crystal	space group	method	cell volume per atom [A^3/atom]
Ru₃Ge₂	P3̄m1, #164	r²SCAN	15
MgAu₂Sn	P4/mmm, #123	rSCAN	19
Sc4PAsSb2	P2/m	r²SCAN+SOC	22
BaSr3Bi2In2S10	Cm	r²SCAN	26